Calculated properties

compound & space group & case & theory & remark & result & lab value \\
\hline
(11$\bar{2}$0) Al$_4$P$_2$AsSb surface & R3m & 8.1 Å thick film & DFT-HSE06 & - & IP 5.57 eV & - \\
InNbSi2 & R3m & (11-20) surface, 6.9 Å film & PET-MAD-S 1.6 (machine-learned potential) & - & surface energy 1.01 J m-2 & - \\
ordered GeS$_{0.5}$Se$_{0.5}$ & Pmc2$_1$ & free-standing 2D crystal, thickness 1 layer & rVV10 & - & electron affinity (EA) 3.43 eV & - \\
FeNbO$_4$ & Cmmm & +2% (001) epitaxial strain, {001} in tetragonal indexing & DFT-PBEsol & not the ground state & a 6.659 angstrom; cell parameter along the b axis 6.833 angstrom; unit-cell edge length c 2.994 angstrom & - \\
GaP & R$\bar{3}$m & neutral H$_{\mathrm{i}}$, supercell of 28 atoms, under gallium-rich conditions & DFT-PBE & - & defect formation energy 1.27 eV & - \\
ordered Hg$_{0.5}$Zn$_{0.5}$F$_2$ & - & (100)-cut slab, ~10 Å slab cut parallel to {110} of the tetragonal parent structure, with Cl occupying the outermost F sites & HSE06@PBE & - & calculated band-gap energy 2.00 eV & - \\
β-PtI2 & P21/c & (110) surface, 10.3 Å film & DFT-PBE & - & IP 5.30 eV & - \\
HfZr3O8 & I-42m & Ta substituting for Zr (site 1 of 2), 1 in 12 & DFT-r2SCAN & doubtful: differences from other cells or methods may come from unequal k-meshes, smearings or other settings & maximum local spin moment 0.374 Bohr magnetons & - \\
Na$_2$Se & - & (110)-cut slab, around 10 Å in thickness & HSE06@PBE & - & calculated smallest direct gap 2.904 eV & - \\
(11$\bar{2}$0) hexagonal-diamond Ge surface & - & film thickness: 12.0 Å, termination: H & DFT-HSE06 & - & electron affinity (EA) 3.24 eV & - \\
ordered GaP$_{0.5}$As$_{0.5}$ & C2/m & - & PBEsol+D3+SOC & - & calculated smallest direct gap 0.535 eV & GaP0.5As0.5 (alloy, F-43m): smallest direct gap = 2.04 eV (polycrystal, 1e+17 carriers per cm³, 300 K, electroreflectance) \\
ZnSnN$_2$ & P$\bar{6}$m2 & - & PBE+D3 & doubtful & density of electronic states g(E) within roughly 0.2 eV on either side of the Fermi level 0.102 states/eV per atom & - \\
(010) YScO$_3$ surface & P2$_1$/m & 7.5 Å thick film & DFT-r2SCAN & - & surface energy 1.28 J m-2 & - \\
CdZn2O3 & Cm & Mn substituting for Zn (site 4 of 4), 25% Mn & DFT-HSE06 & - & calculated maximum gap around the Fermi energy 0.394 eV; calculated energy separation between the highest filled and lowest empty states 0.394 eV; net μ$_{spin}$ per cell 4.999 Bohr magnetons; maximum local spin moment 4.491 Bohr magnetons & - \\
L10 NiCu & P4/mmm & (110) surface, 14.2 Å film & BLYP & doubtful & density of electronic states g(E) within roughly 0.2 eV on either side of the Fermi level 1.364 states/eV per atom & - \\
Al3GaTe4 & - & sheet & PET-OMat-S+D3(BJ) (machine-learned potential) & - & formation energy per atom -0.17 eV per atom & - \\